{"compound": "ion-pair production in the gas phase (e + RhCl2 → RhCl⁺ + Cl⁻ + e)", "method": "B2GP-PLYP-D3(BJ)//ωB97X-D3(BJ)", "remark": "not checked against measurements", "thermochemical threshold energy at 0 K [eV]": 8.53}
{"compound": "deprotonation of [Cd(C3H4N2)(H2O)5]²⁺ in water to give [Cd(C3H4N2)(OH)(H2O)4]⁺ and H⁺", "system": "ligand, in any protonation state: imidazole", "method": "ωB97M-V/SMD//B3LYP-D4 with no outer waters and a literature proton hydration energy", "remark": "this method missed its lab check; the method's mean absolute error on like measurements is 4.1 log units", "pKa at 25 °C": 9.9, "standard Gibbs energy of reaction at 25 °C [kJ/mol]": 56.5}
{"compound": "gas-phase reaction Pd(dmp)2 → Pd(dmp) + dmp", "system": "dmp: 3-dimethylaminopropyl", "method": "PBE0-D3(BJ)", "remark": "not checked against measurements", "bond dissociation enthalpy at 298 K [kJ/mol]": 325.6, "reaction entropy at 298 K and 1 bar [J/(mol K)]": 253}
{"compound": "Σ19 (331) twin boundary in B20 CoSi", "method": "r2SCAN meta-GGA", "remark": "not checked against measurements; r2SCAN probably overstates its magnetism; the boundary was relaxed in a higher electronic state", "grain boundary energy [J/m²]": 1.601, "excess volume per area [Å]": 0.33}
{"compound": "amorphous WO3 with an OH density of 4.1 nm⁻², as a model of native W oxide", "system": "reaction Ru(tmm)(CO)3 → Ru(tmm)(CO)2* + CO (Ru(tmm)(CO)3 = tricarbonyl(trimethylenemethane)ruthenium) at a full inhibitor layer of trimethoxy(propyl)silane (bound by Si(nPr)(OMe)3 + H* → SiC5H13O2* + CH4O; 2.0 per nm²), less one molecule per cell,, in-plane cell area 1.46 nm²", "method": "rev-vdW-DF2//r2SCAN+rVV10", "remark": "not checked against measurements; a structure isn't fully relaxed; one patch of a glass that a learned potential made", "reaction energy (from the separated reactants to the adsorbed products) [eV]": 1.08}
{"compound": "(001) face of silicon (2×1 structure, rest of the surface covered with H)", "system": "band of the antisymmetric As-H stretch of AsH2 bonded to Ge (one mode per cell) at the reacting site after the step AsH3(g) → AsH2* + H* (at the two atoms of one dimer (bare Ge and bare Ge)), 2.4 nm² per periodic cell", "method": "DFT (PBEsol)", "remark": "not checked against measurements; the product may have lower forms; rough, from few k-points", "infrared intensity (per cell, summed over both in-plane directions) [km/mol]": 47}
{"compound": "zircon-type HfSiO4", "system": "H_i–H_i complex, charge -1, spin 1/2, about C2 symmetry, nucleus: Hf with 8 O at 2.11 to 2.31 Å, 3.1 Å from the atom with the most spin, mean of 2 alike", "method": "HSE06 hybrid DFT", "remark": "this charge is never the stable one; the isotropic part lacks core polarization", "isotropic ¹⁷⁷Hf hyperfine coupling a [MHz]": 6.93, "axial ¹⁷⁷Hf hyperfine coupling b (A∥ = a + 2b) [MHz]": 0.31}
{"compound": "clean (0001) surface of ruthenium", "system": "reaction IiPr → C9H15N2* + H* (by C-H scission; IiPr = 1,3-diisopropylimidazol-2-ylidene), in-plane cell area 1.01 nm²", "method": "optB88-vdW//r2SCAN+rVV10", "remark": "r2SCAN+rVV10 missed its lab check on barriers; crowded by its periodic images", "activation barrier (from the adsorbed state) [eV]": 0.74, "transition-state energy (relative to the separated reactants) [eV]": -1.94}